Simulation summary

tetragonal BaAgCuGeSe4 (No. 82) was studied in r²SCAN+rVV10, where its mean atomic volume equals 25.1 Å³ per atom.